Q: What does HSE give for monoclinic Pd7AuIn4 (Cm) (far configuration) (remark: doubtful: it includes the strain energy of another functional's geometry)?
A: The E(pair) − E(isolated defects) is 0.127 eV.

Q: What does GGA-PBEsol give for triclinic Ge8Ru2AsP7 (P1) (far configuration) (remark: doubtful: the reference from which the result counts may be unsound)?
A: The E(pair) − E(isolated defects) is 0.031 eV.

Q: What does HSEsol give for triclinic Ti5MoSe8 (P1) (far configuration) (remark: doubtful: it includes the strain energy of another functional's geometry)?
A: The E(pair) − E(isolated defects) is -0.100 eV.

Task: estimate the HSE12s result for trigonal Ta2Mo2Si2BC5 (P3m1) (far configuration) (remark: doubtful: it includes the strain energy of another functional's geometry).
Answer: E(pair) − E(isolated defects) 0.504 eV

Q: What does HISS give for monoclinic Hf2Zr4Nb2CN7 (C2/m) (near configuration) (remark: doubtful: it includes the strain energy of another functional's geometry)?
A: The E(pair) − E(isolated defects) is 0.105 eV.

Task: estimate the r2SCAN+rVV10 result for triclinic SnBGe10 (P1) (dopant pair: middle) (remark: doubtful: it includes the strain energy of another functional's geometry).
Answer: E(pair) − E(isolated defects) 0.073 eV

Task: estimate the PET-MAD-S 1.6+D3(BJ) (machine-learned potential) result for BeZn8Te9 (R3m) (far pair).
Answer: E(pair) − E(isolated defects) -0.045 eV

Task: estimate the r2SCAN+D3(BJ)-ATM result for orthorhombic Ga6AlCN6 (C2221) (far configuration) (remark: doubtful).
Answer: E(pair) − E(isolated defects) -0.045 eV

Task: estimate the HSE12s result for Ru4BeSn7 (Cm) (middle pair) (remark: doubtful: it includes the strain energy of another functional's geometry).
Answer: E(pair) − E(isolated defects) -0.372 eV

Task: estimate the SOGGA result for triclinic Ga7AlSiAs7 (P1) (far configuration) (remark: doubtful: it includes the strain energy of another functional's geometry).
Answer: E(pair) − E(isolated defects) 0.158 eV

Task: estimate the DFT-LDA result for rhombohedral Mo6S7Br (R-3) (far configuration) (remark: doubtful: it includes the strain energy of another functional's geometry).
Answer: E(pair) − E(isolated defects) -0.020 eV

Q: What does HSE give for monoclinic SnPd7Te8 (P2/m) (dopant pair: middle) (remark: doubtful: it includes the strain energy of another functional's geometry)?
A: The E(pair) − E(isolated defects) is -0.253 eV.

Q: What does HSE give for trigonal Hf2W10Mo9C21 (P3) (dopant pair: middle) (remark: doubtful: it includes the strain energy of another functional's geometry)?
A: The E(pair) − E(isolated defects) is 0.206 eV.

Task: estimate the HSE result for orthorhombic Nb4AgAu11 (Amm2) (dopant pair: middle) (remark: doubtful: it includes the strain energy of another functional's geometry).
Answer: E(pair) − E(isolated defects) -0.003 eV

Task: estimate the HSE result for triclinic Hf11WO3 (P-1) (dopant pair: middle) (remark: doubtful: it includes the strain energy of another functional's geometry).
Answer: E(pair) − E(isolated defects) -0.362 eV

Q: What does GFN1-xTB (tight binding) give for orthorhombic Na2Pb25Se27 (Immm) (near configuration)?
A: The E(pair) − E(isolated defects) is 1.227 eV.